First-principles data

crystal & space group & theory & atomic volume [Å³/atom] \\
\hline
TaTi2Fe3As3 & Amm2 & r²SCAN & 13 \\